First-principles data

evGW0 from r2SCAN run on BaSrYNbO6 (#216) finished: least direct gap by evGW0 = 5.26 eV
evGW0 from r2SCAN run on Al6Ge5 (R-3c) finished: least direct gap by evGW0 = 1.12 eV
evGW0 from r2SCAN run on Ba4Bi2O9 (#2) finished: least direct gap by evGW0 = 2.79 eV